r²SCAN gives the negative Frank partial dislocation in InAs (space group F-43m) (Burgers vector 1/3⟨111⟩, line along ⟨110⟩, fault plane (111), lowest core structure found, dipole array with cores 16 Å apart) (remark: not checked against measurements) a min. ΔV_Voronoi/V_bulk, In core of -6.0 % and a max. ΔV/V_bulk of the atomic Voronoi cells at the In core of 19.1 %.
r²SCAN predicts that the Frank partial of interstitial type in BAs (space group F-43m) (Burgers vector 1/3⟨111⟩, line along ⟨110⟩, fault plane (111), core structure: 5/7 ring, with every atom fourfold, dipole array with cores 17 Å apart) (remark: not checked against measurements) has a min. ΔV_Voronoi/V_bulk, As core of -12.6 % and a max. ΔV/V_bulk of the atomic Voronoi cells at the As core of 18.5 %.
r²SCAN predicts that the undissociated basal screw dislocation in InN (space group P6_3mc) (Burgers vector 1/3⟨11-20⟩, line along ⟨11-20⟩, core structure: shuffle set, in the middle of a six-membered ring, dipole array with cores 17 Å apart) (remark: not checked against measurements) has a lower bound of the signed atomic volume change (Voronoi, vs. bulk) at the core of -2.2 % and a most positive relative deviation of a core atom's Voronoi cell volume from its bulk value of 2.0 %.